Task: estimate the PET-OMat-S (machine-learned potential) result for HfZrAg in I4mm (remark: without LO-TO splitting).
Answer: highest optical phonon frequency at Γ 180 cm^-1

Q: What does PET-OMAD-S (machine-learned potential) give for Nb6SnIr in Pm-3 (remark: doubtful: the cell and its end members may not have kept one structure)?
A: The mixing enthalpy with respect to Pm-3n Nb3Ir and Pm-3n Nb3Sn is 25.90 meV per atom.

Q: What does optB88-vdW give for KIrS2 in P-3m1?
A: The bulk modulus K is 78 GPa.

Task: estimate the PBEsol result for Ga3B2NAs4 in R3m (remark: without LO-TO splitting).
Answer: highest optical phonon frequency at Γ 642 cm^-1

Q: What does PBEsol give for Cs2ScBiTe4 in P2/m?
A: The low-frequency dielectric constant is 19.9.

Task: estimate the PBEsol result for NaYO2 in P63/mmc (+1% uniaxial strain along [11-20]) (remark: without LO-TO splitting).
Answer: highest optical phonon frequency at Γ 515 cm^-1

Task: estimate the LDA result for ScAgSe2 in P-3m1 (at 1 GPa).
Answer: calculated lowest direct bandgap 0.884 eV

Task: estimate the rVV10 result for ordered SnS1.5Te0.5 in Pm.
Answer: cell volume per atom 26.2 Å³/atom

Q: What does HSE06 give for wurtzite BeS?
A: The calculated band gap is 4.62 eV.
In experiments on BeS (F-43m), the band gap is 5.5 eV.

Task: estimate the r2SCAN result for Sr2Ta2O7 in Cmcm (+1.12% shear strain between [100] and [001]).
Answer: energy difference ΔE with respect to the unstrained lattice 0.583 meV per atom and τ 1.190 GPa

Task: estimate the PBEsol result for Sc4Y3N7 in R3m (remark: without LO-TO splitting).
Answer: highest optical phonon frequency at Γ 604 cm^-1

Q: What does PBEsol give for TaMoSiC3 in P3m1 (remark: without LO-TO splitting)?
A: The highest optical phonon frequency at Γ is 731 cm^-1.

Q: What does r2SCAN give for TaAu3 in Pmmn?
A: The softest optical mode frequency at q = 0 (negative if unstable) is 51.62 cm^-1.

Q: What does HSE06 give for Ag4Sn2S2TeSe3 in P1?
A: The calculated band gap is 0.78 eV.

Task: estimate the r2SCAN result for MgPbP2O8 in C2/m.
Answer: density ρ 4.896 g/cm3, average nearest-neighbor distance 1.617 angstrom, lattice parameter a 8.017 angstrom, b 5.330 angstrom, cell parameter along the c axis 6.691 angstrom and ∠(a, c) of the conventional cell 90.53 °

Q: What does GAM give for RbBaP in P63/mmc (remark: doubtful)?
A: The average electronic part of the relative permittivity is 7.938 and the n_avg (long-wavelength limit, mean over directions) is 2.817.

Task: estimate the HSE06 result for TiRu3B in Pm-3m (remark: doubtful: it includes the strain energy of another functional's geometry).
Answer: formation enthalpy -0.46 eV per atom

Q: What does evGW0@r²SCAN give for BaAs2O4 in R-3m?
A: The calculated band gap is 3.36 eV.

Q: What does PBEsol give for CsBi2F7 in Cmmm (+1.5% uniaxial strain along [001])?
A: The cell volume per atom is 19.7 Å³/atom.

Q: What does HSE06 give for LaCuGaAl2 in Imm2 (on the lattice of LaPdGaAl2)?
A: The calculated band gap is 0.00 eV.

Task: estimate the PBEsol result for Cd4Al2AsPN8 in Pm (remark: doubtful).
Answer: low-frequency dielectric constant 11.3

Q: What does PBEsol+SOC give for Mg2CoAg in P4/mmm (on the lattice of Mg2PtAg)?
A: The average DOS within approximately ±0.2 eV of the Fermi level is 1.121 states/eV per atom, the maximum local spin moment is 0.839 μB and the magnitude of the largest atomic orbital magnetic moment is 0.091 μB.

Task: estimate the PBEsol result for MgGaAlSeSTe2 in P1 (+1.5% biaxial strain in the (010) plane, other dimensions held).
Answer: low-frequency dielectric constant 10.1

Task: estimate the r2SCAN result for HfNbW2C4 in Pmm2.
Answer: cell volume per atom 11.0 Å³/atom

Q: What does LAK give for CdSnSeO6 in P312?
A: The formation enthalpy is -1.29 eV per atom.

Q: What does OFR2 give for Al2ZrO5 in Cmcm (-1% biaxial strain in the (001) plane)?
A: The energy difference ΔE with respect to the unstrained lattice is 2.039 meV per atom and the average in-plane normal stress (+ tensile, − compressive) is -3.090 GPa.

Task: estimate the r2SCAN result for Ga2Al3P3As2 in Imm2.
Answer: cell volume per atom 21.3 Å³/atom

Task: estimate the revPBE0 result for LiLa2AuO2Se2 in P-4m2 (+1.6% biaxial strain in the (001) plane).
Answer: calculated lowest direct bandgap 2.857 eV

Task: estimate the r2SCAN result for Mg2AgInSe4 in I-42m (at 4 GPa).
Answer: softest optical mode frequency at q = 0 (negative if unstable) 33.39 cm^-1, average electronic part of the relative permittivity 5.619 and n_avg (long-wavelength limit, mean over directions) 2.370

Task: estimate the SevenNet-l3i5 (machine-learned potential) result for Ta6C5 in C2/m (+2% biaxial strain in the (001) plane) (remark: without LO-TO splitting).
Answer: highest optical phonon frequency at Γ 695 cm^-1

Task: estimate the LDA result for NaHgBiBr3Cl3 in P1 (remark: doubtful: it includes the strain energy of another functional's geometry).
Answer: formation enthalpy -1.13 eV per atom

Task: estimate the r2SCAN result for MgGeP2 in I-42d (-2% biaxial strain in the (100) plane).
Answer: energy difference ΔE with respect to the unstrained lattice 5.993 meV per atom and average in-plane normal stress (+ tensile, − compressive) -2.222 GPa